Simulation summary

Calculations on AgVP$_{2}$Se$_{6}$ (P1) with r²SCAN+rVV10 yield a compression modulus of 31 GPa.

Calculations on Y$_{3}$Pd$_{2}$Ga$_{3}$Ge (P$\bar{6}$2m) with r2SCAN yield an Y-site V$_{zz}$ of 4.15 ×10²¹ V/m², an yttrium electric field gradient (EFG) asymmetry parameter of 0.77, a Pd-site V$_{zz}$ of 11.7 ×10²¹ V/m², a palladium electric field gradient (EFG) asymmetry parameter of 0.00, a Pd quadrupolar coupling magnitude of 187 MHz and a highest nuclear quadrupole resonance frequency of palladium of 56.0 MHz.

Calculations on Mo$_{2}$PdPt$_{3}$ (Pmm2) with r2SCAN yield an average Mo Bader charge of 1.04 e, an average Pd Bader charge of -0.30 e and an average Pt Bader charge of -0.59 e.

Calculations on NaCl-type ytterbium telluride with r²SCAN+rVV10 yield an occupied Te 5p band centre relative to E$_{F}$ of -3.74 eV.

Calculations on U$_{2}$Ni$_{2}$Sn (P4/mbm) with r2SCAN yield a nearest-neighbour Ni–Ni distance of 2.58 Å, a U–Ni nearest-neighbor distance of 2.77 Å and a Ni–Sn nearest-neighbor distance of 2.92 Å.

With r2SCAN, we obtain for LaVSi$_{3}$ (P6$_{3}$/mmc) a lightness (L*) of 78, an a* coordinate in CIELAB color space of -1, a color parameter b* of 0.00 and a CIELAB chroma C* of 1.

Calculations on Ca$_{3}$Ni$_{2}$ (R$\bar{3}$) with r2SCAN yield a n(Ni 3d) per atom summed over filled states of 9.2 and an occupied Ni 3d band centre relative to E$_{F}$ of -1.31 eV.

With r²SCAN+U+rVV10, we obtain for Cs$_{3}$VBr$_{6}$ (R$\bar{3}$c) a formation energy per atom of -1.67 eV atom⁻¹.

Calculations on LaRhTl (P$\bar{6}$2m) with r2SCAN yield an absorption cross section per particle volume (C$_{abs}$/V) for a small sphere immersed in water, 400 to 700 nm of 16 μm²/μm³ and an absorption cross section per particle volume (C$_{abs}$/V) for a small sphere immersed in water, 700 to 1350 nm of 6.5 μm²/μm³.

Calculations on WCo$_{8}$ (I4/mmm) with r2SCAN yield an avg. Bader vol. (W) of 14.0 Å^3 and an avg. Bader vol. (Co) of 10.9 Å^3.

With r²SCAN+rVV10, we obtain for BaTmAgSe$_{3}$ (Cmcm) an energy spacing of the two uppermost valence bands of 0.02 eV.

With r²SCAN+rVV10, we obtain for Cs$_{4}$AuI$_{7}$ (C2/m) a density of states at the Fermi energy including spin-orbit interaction of 0.14 per eV per atom.

With r2SCAN, we obtain for EuZn2Sn2 (P21/m) a density of states at the Fermi energy of 0.19 per eV per atom.

Calculations on ZrAgGaAl (Pmmm) with r2SCAN yield a position of the reflectivity dip of 650 nm and a reflectivity at the dip of 46 %.

Calculations on CuAsS$_{2}$ (R$\bar{3}$) with r2SCAN yield an As–S nearest-neighbor distance of 2.24 Å and a Cu–S nearest-neighbor distance of 2.24 Å.

Calculations on K2MoCl6 (C2/m) with r²SCAN+U+rVV10 yield an effective mass of electrons of 5.30 mₑ.

With r2SCAN, we obtain for YZrAs$_{2}$ (P4/mmm) a position of the reflectivity dip of 660 nm and a reflectivity at the dip of 33 %.

With r2SCAN, we obtain for Ti3NbFe2 (P4/mmm) a saturation magnetization of 0.049 T and an electron spin polarisation at ε$_{F}$ of 31 %.

Calculations on VNi$_{3}$Pd$_{2}$ (Cmmm) with r2SCAN yield a formation energy per atom of -0.11 eV atom⁻¹.

Calculations on AcScZn2Al2 (P-3m1) with r2SCAN yield a cell volume per atom of 21.9 Å^3/atom.

With r2SCAN, we obtain for magnesium metavanadate (Amm2) an avg. Bader vol. (Mg) of 5.1 Å^3, an avg. Bader vol. (V) of 7.0 Å^3 and an avg. Bader vol. (O) of 17.8 Å^3.

With r2SCAN, we obtain for Nb$_{5}$Cr$_{4}$Fe (P4/mmm) an average Nb Bader charge of 0.43 e, an average Cr Bader charge of -0.33 e and an average Fe Bader charge of -0.82 e.

With r2SCAN, we obtain for LaRh3Sn2 (Imma) a lanthanum 5d density of states at the Fermi energy per eV per lanthanum atom of 0.32, a lanthanum 4f density of states at the Fermi energy per eV per lanthanum atom of 0.019, a rhodium 4d density of states at the Fermi energy per eV per rhodium atom of 0.12, a tin 5s density of states at the Fermi energy per eV per tin atom of 0.013 and a tin 5p density of states at the Fermi energy per eV per tin atom of 0.11.

With r2SCAN, we obtain for Ba$_{2}$Cu$_{2}$AlF$_{12}$ (P$\bar{1}$) a stiffness coefficient c$_{44}$ of 40.0 GPa, a stiffness coefficient c$_{55}$ of 39.1 GPa, a stiffness coefficient c$_{66}$ of 30.7 GPa, a stiffness coefficient c$_{14}$ of -7.3 GPa, a stiffness coefficient c$_{15}$ of 2.2 GPa and a stiffness coefficient c$_{16}$ of 10.7 GPa.

With HSE06, we obtain for Cs$_{2}$PdH$_{2}$ (Pnnm) a calculated smallest direct gap of 2.35 eV and a calculated fundamental gap including spin–orbit effects of 2.28 eV.

Calculations on Cs$_{3}$Sm$_{2}$TbSe$_{6}$ (C2/m) with HSE06 (remark: 4f levels left out) yield a calculated smallest direct gap of 2.97 eV.

With r2SCAN, we obtain for Ba3Ag2In3 (Cmcm) a n(Ba 5p) per atom summed over filled states of 6.0, an occupied Ba 5p band centre relative to E$_{F}$ of -14.00 eV, a n(Ag 4d) per atom summed over filled states of 9.8, an occupied Ag 4d band centre relative to E$_{F}$ of -4.75 eV, a n(In 5s) per atom summed over filled states of 1.6 and an occupied In 5s band centre relative to E$_{F}$ of -5.21 eV.

Calculations on Hf5SnSb2 (I4/mcm) with r2SCAN yield a ρλ figure of merit along the worst transport axis of 38.8 ×10⁻¹⁶ Ω m².

With r²SCAN + SOC, we obtain for CsBe2P3O10 (C2/c) a valence-band spin splitting Δ$_{v}$ of 0.00 meV, a valence-band spin-splitting constant of 0.00 eV Å, a conduction band spin-splitting energy of 0.00 meV and a conduction-band spin-splitting coefficient α of 0.00 eV Å.

Calculations on MgAu2In2 (Pmmn) with r2SCAN yield a gold 5d density of states at the Fermi energy per eV per gold atom of 0.057, an indium 5s density of states at the Fermi energy per eV per indium atom of 0.082 and an indium 5p density of states at the Fermi energy per eV per indium atom of 0.37.

Calculations on KNb$_{8}$O$_{14}$ (Pbam) with r2SCAN yield a total magnetic moment per atom of 0.04 μB per atom.

With r²SCAN+U, we obtain for Mn$_{3}$FeNb$_{8}$O$_{24}$ (P2) a Fe-site V$_{zz}$ of 21.0 ×10²¹ V/m² and an iron electric field gradient (EFG) asymmetry parameter of 0.34.